DFT results

## amorphous InGaZnO4 of low density (5.53 g/cm³), O atom (bonded to 1 In and 2 Zn; 3.31 Å from the defect) at an O vacancy (charge +2; the missing O was bonded to 2 Ga and 2 Zn; nearest metals Zn at 2.1 Å, Ga at 2.3 Å, Ga at 2.4 Å, Zn at 2.4 Å and Ga at 2.9 Å)
r²SCAN results
remark: not checked against measurements; a learned potential made the glass; without the cell's charged background, about 0.2 eV higher per unit of positive charge; with the core hole its sign may differ
initial-state oxygen 1s core-electron binding energy minus its mean value in the film without defects: -0.23 eV
O 1s binding energy shift in the initial-state approximation, relative to the same atom without the defect: 0.90 eV

## amorphous mixed oxide of indium, gallium and zinc in the atomic proportions 1:1:2, O atom (bonded to 1 In and 3 Zn; 3.55 Å from the defect) at interstitial H (charge +1; as a hydroxyl; nearest metals Zn at 2.4 Å, Zn at 2.6 Å, Zn at 2.9 Å, In at 2.9 Å and In at 3.4 Å)
r²SCAN results
remark: not checked against measurements; a learned potential made the glass; without the cell's charged background, about 0.2 eV higher per unit of positive charge; with the core hole its sign may differ
initial-state oxygen 1s core-electron binding energy minus its mean value in the film without defects: -0.06 eV
O 1s binding energy shift in the initial-state approximation, relative to the same atom without the defect: 0.06 eV